Calculated properties

compound & symmetry & theory & result \\
\hline
Ca3PuS4 & P4/mmm & DFT-r2SCAN & states at the Fermi level per eV per atom of its element (Ca 3d) 0.057; states at the Fermi level per eV per atom of its element (Pu 6d) 0.22; states at the Fermi level per eV per atom of its element (Pu 5f) 1.12; states at the Fermi level per eV per atom of its element (S 3p) 0.012 \\
SrPd₄Te₂ & P4₂/mnm, No. 136 & DFT-r2SCAN & colour CIELAB (L*) 74; colour CIELAB (a*) 3; colour CIELAB (b*) 3; colour CIELAB (C*) 4 \\
BaAg₁₀In₂ & Fmmm, No. 69 & DFT-r2SCAN & mean Bader basin volume (Ba) 25.9 Å³; mean Bader basin volume (Ag) 20.2 Å³; mean Bader basin volume (In) 20.2 Å³ \\
V2W2Al & C2/m & DFT-r2SCAN & nearest neighbours (V–W) 2.64 Å; nearest neighbours (Al–Al) 2.66 Å \\
TaNbPt & Fmm2, No. 42 & DFT-r2SCAN & reflectance (450 nm) 58 %; reflectance (550 nm) 61 %; reflectance (633 nm) 61 %; reflectance (650 nm) 61 % \\
LaPd₃Bi₃ & P6₃/m, No. 176 & r2SCAN+rVV10 & states at Fermi level with spin-orbit coupling 0.62 per eV per atom \\
Rb₃WCl₂F₆ & P-3m1, No. 164 & r2SCAN+U & mean Bader basin volume (Rb) 28.2 Å³; mean Bader basin volume (W) 9.5 Å³; mean Bader basin volume (Cl) 36.7 Å³; mean Bader basin volume (F) 16.4 Å³ \\
ScTiSnC & P6₃mc, No. 186 & DFT-r2SCAN & calculated band gap 0.0 eV \\
Li₂EuGeSe₄ & I-42m, No. 121 & DFT-r2SCAN & mean Bader charge (Li) 0.89 e; mean Bader charge (Eu) 1.51 e; mean Bader charge (Ge) 1.05 e; mean Bader charge (Se) -1.08 e \\
BaMg₂AgGe & I4mm, No. 107 & DFT-r2SCAN & mean interband ε2 from 800 to 2500 nm 14 \\
BaZnIn₂Al & I-4m2, No. 119 & DFT-r2SCAN & mean Bader charge (Ba) 1.22 e; mean Bader charge (Zn) -0.21 e; mean Bader charge (In) -0.73 e; mean Bader charge (Al) 0.46 e \\
SiP & P-3m1, No. 164 & r2SCAN+rVV10 shifted to the HSE06 gap & refractive index at 589 nm (across c) 3.35; refractive index at 589 nm (along c) 3.07 \\